Simulation summary

WC predicts that SnNiCdSe₄ (space group I4̄, #82) (remark: not the ground state) has a magnetic moment of 0.26 μB per atom.
r²SCAN gives Al₄CoSc₃ (space group Im3̄m, #229) a magnetic moment of 0.28 μB per atom.
SOGGA predicts that Mn₂EuP₂ (space group P3̄m1, #164) has a magnetic moment of 2.06 μB per atom.
HSE06 predicts that Be₃Fe (space group P4/mmm, #123) (under uniaxial strain of +0.8% in the [110] direction) (remark: not the ground state; doubtful: it relaxed to a cell whose proportions differ from the given one's by over 8%) has a magnetic moment of 0.00 μB per atom.
rMGGAC gives Ba2IrNiO6 (space group Fm-3m) a magnetic moment of 0.50 μB per atom.
BLYP predicts that PtCo₃Fe₂ (space group P4mm, #99) has a magnetic moment of 1.82 μB per atom.
r²SCAN predicts that ScGdO₂ (space group R3̄m, #166) (at 12 gigapascals) has a magnetic moment of 1.75 μB per atom.
LDA gives CoFe₂Rh₆Zr₃ (space group C2/m, #12) (remark: not the ground state) a magnetic moment of 0.39 μB per atom.
HISS gives Sn₂MoSe₆ (space group C2/m, #12) a magnetic moment of 0.22 μB per atom.
PBEsol+SOC gives TaIrCoNi (space group I-4m2) (on the lattice of TaIrPtNi) a magnetic moment of 0.25 μB per atom.
PBEsol gives CuZn₂Au₃Ni₆ (space group C2/m, #12) a magnetic moment of 0.15 μB per atom.
LC-ωPBE gives VRb₂F₄ (space group I4/mmm, #139) ((001)-plane biaxial strain: +1%) a magnetic moment of 0.00 μB per atom.
LDA predicts that GaCo₂Y₃ (space group P4/mmm, #123) has a magnetic moment of 0.07 μB per atom.
LDA predicts that VPdGa (space group P-62m) has a magnetic moment of 0.08 μB per atom.
HSE06 gives SnCoCl₆ (space group R3̄, #148) a magnetic moment of 0.38 μB per atom.
WC predicts that V₄WMn (space group I4̄m2, #119) has a magnetic moment of 0.29 μB per atom.